Simulation summary

Br<sub>2</sub>Ca<sub>2</sub>FH (P-4m2) | r²SCAN+rVV10 | density: 3.68 g/cm3 | energy above the lowest-energy combination of other phases: 7 meV per atom | E<sub>coh</sub> per atom: 4.20 eV/atom
2H-MoSe2 (P63/mmc) | r²SCAN+D4 | density: 6.76 g/cm3 | energy above the lowest-energy combination of other phases: -235 meV per atom [measured: density 6.9 g/cm³ (2H)]